NaAlSe2 (0 0 1) (C2/m, #12), thickness t = 11.3 Å by HISS => computed band gap 4.05 eV
CoNi4 (1 1 0) (I4/m, #87), thickness t = 3.9 Å by HSE06 hybrid DFT => computed band gap 0.00 eV